First-principles data

PBEsol gives RbKAuAs (P21/m, No. 11) a shear modulus (Hill average) of 9.90 GPa, a Young's modulus (Hill average) of 25.75 GPa, a Poisson's ratio (Hill average) of 0.300, a longitudinal speed of sound in a polycrystal of 2.525 km/s and a transverse speed of sound in a polycrystal of 1.350 km/s.